amorphous form of InGaZnO4, O atom (of a hydroxyl; neighbours Ga at 1.95 Å (which has 4 O), In at 2.31 Å (5 O), In at 2.37 Å (5 O); H at 0.983 Å; 0.98 Å from the defect) at interstitial H (charge +1; as a hydroxyl; nearest metals Ga at 2.4 Å, Ga at 2.6 Å, In at 2.7 Å, In at 2.8 Å and In at 2.8 Å), 1 eV broadening, energy scale calibrated to ZnO's measured peak by r2SCAN with a full core hole (remark: such values missed their lab check; a learned potential made the glass) => O K-edge absorption threshold (taken at a cross-section of 0.25 Mb) 533.65 eV, centre of gravity of the oxygen K-edge X-ray absorption spectrum over 528–548 eV 539.43 eV, energy position of peak 1 of 2 in the O K-edge X-ray absorption near-edge structure 538.4 eV, O K-edge XAS peak position (peak 2 of 2) 544.9 eV